Compound  Space group  System  Theory  Elastic strain energy [meV per atom]  Uniaxial tensile stress (negative in compression) [GPa]
Cu2ZnSnS4  I-42m  -1.6% uniaxial strain along [001]  DFT-PBEsol  0.858  -0.826